Calculated properties

When N on Se's site next to a vacancy of Se in 2H-WSe2 (space group P63/mmc) (2H polytype, at the measured lattice, charge -1, C1 symmetry, local vibrational mode: the highest of 4) is calculated with RPBE (remark: the ground state's spin is unsure), the harmonic wavenumber is 584 cm-1.
We ran TASK on r²SCAN geometries on GaAlAs₂ (P-4m2) doped with zinc to 3.4×10²⁰ cm⁻³ (3.12% of the aluminum sites) (neutral dopants arranged periodically in an ordered alloy, fixed undoped r2SCAN cell, without spin-orbit interaction) (remark: the same calculation in HSE06 missed its lab check) and found that its optical effective mass (undoped host with as many holes in rigid bands) is 0.464 m_e and its unscreened plasma energy (undoped host with as many holes in rigid bands) is 1.01 eV.
We ran ωB97M-V/SMD//B3LYP-D4 on the aqueous cleavage of the Si-O bond of Si(OH)-O at a corner of the cube Si8O12, whose other corners bear H (a cluster model of SiO2) by water (helped by H3PO4) (with 3 extra explicit water molecules and 1 M etchant, via an associative route) (remark: this method missed its lab check; the change with temperature is unreliable) and found that its Gibbs energy barrier at 80 °C (largest rise from the reactants or any minimum reached first) is 108.4 kJ/mol, its log10 of the Eyring rate per bond in s⁻¹ (80 °C, 1 mol/L of etchant) is -3.2, its Gibbs energy barrier at 160 °C (largest rise from the reactants or any minimum reached first) is 126.5 kJ/mol and its log10 of the Eyring rate per bond in s⁻¹ (160 °C, 1 mol/L of etchant) is -2.3.
When interstitial Fe in wurtzite InN (space group P63mc) (charge +2, 4 unpaired electrons, no free-carrier scattering, 1e20 defects/cm³) is calculated with HSE06 (partly with r²SCAN force constants) + T-matrix and Boltzmann transport (remark: the same calculation in r2SCAN missed its lab check on dopants that give free carriers; the defect's scattering is probably a little low; leaves out scattering by the defect's spin or reorientation), the mean phonon-defect scattering rate (0.5 THz) is 0.016 ns⁻¹, the mean phonon-defect scattering rate (1 THz) is 0.32 ns⁻¹, the mean phonon-defect scattering rate (1.5 THz) is 2.3 ns⁻¹, the mean phonon-defect scattering rate (2 THz) is 15 ns⁻¹, the mean phonon-defect scattering rate (3 THz) is 91 ns⁻¹ and the mean phonon-defect scattering rate (4 THz) is 97 ns⁻¹.
When the band of the O-H stretch of hydrogen-bonded OH bonded to two Hf (the higher in wavenumber of 2 such; one mode per cell) at the reacting site after the step O-H* + MoF6 → O-MoF5* + HF on hydroxylated m-HfO₂(1̄11) with 2.3 terminal and 2.3 bridging OH groups per nm² (simulation cell of 1.3 nm²) is calculated with DFT-PBEsol (remark: not checked against measurements; other bonds also changed, which the equation doesn't show; the product may have lower forms), the infrared intensity (per cell, field normal to the surface) is 87 km/mol.
When a recoiling O atom in indium gallium zinc oxide (layered Ga/Zn-ordered structure (b < a < c), PKA bonded to 2 Ga and 2 Zn, 182-atom supercell, 0 K, recoil about 3° off a bond axis, directed away from that neighbour, 62° from aiming at any bonded neighbour, 102° from the c axis, passing 1.0 Å from the O atom 4.2 Å ahead) is calculated with r²SCAN molecular dynamics (remark: this method missed its lab check in oxides; may be off, as a trajectory didn't conserve energy well; may depend on the k-points and the cell's size; from the kinematics of one head-on collision with a free atom), the minimum Xe ion energy to give the threshold recoil (for any lasting damage) is 38.7 eV and the minimum electron energy to give the threshold recoil (for any lasting damage) is 99.7 keV.
We ran DFT (r2SCAN) on V migration by the interstitial mechanism in zinc-blende SiGe (space group F-43m) (an ordered alloy, path: the lowest for long-range travel, charge 0) (remark: a change of spin could lower the barrier; not checked against measurements) and found that its migration barrier at a hydrostatic volume change of -1.5% is 1.426 eV, its migration barrier at a hydrostatic volume change of +1.5% is 1.231 eV, its migration barrier at -2% biaxial strain in the (001) plane in the most favourable orientation is 1.465 eV, its migration barrier at +2% biaxial strain in the (001) plane in the most favourable orientation is 1.135 eV, its migration barrier at -1% strain under uniaxial stress along [110] in the most favourable orientation is 1.337 eV and its migration barrier at +1% strain under uniaxial stress along [110] in the most favourable orientation is 1.274 eV.
When an O atom (in Cl2HOV; bonded to H and V; accepting an H bond from O) of the adsorbed product of the step O-VCl3* + H2O + H2O → O-VCl2(OH)* + HCl + H2O (earlier: VCl4 binds at O-H and loses Cl as HCl) on silanol-terminated SiO₂ (α-cristobalite, (101) face) with 4.9 single ≡Si–OH sites per nm² (adsorbed at an areal density of 0.61/nm²) is calculated with r²SCAN ΔSCF on r²SCAN+rVV10 geometries (remark: its lab check passed, but had no case like this; the product may have lower forms), the core-level O 1s binding energy (from the vacuum level of the adsorbate-free surface, calibrated to one measured line) is 537.91 eV, the core-level O 1s binding-energy shift (relative to the substrate's own line) is -0.06 eV, the initial-state part of the O 1s shift (relative to the substrate's own line) is 0.55 eV and the final-state (screening) part of the O 1s shift (relative to the substrate's own line) is -0.61 eV.